YLaMg (No. 107) | SOGGA | volume 29.4 Å³ per atom
Zn4CdS5 (No. 160), +1.8% shear deformation between [0001] and [11-20] | r²SCAN | energy relative to the unstrained cell 0.511 meV/atom | shear stress 0.440 GPa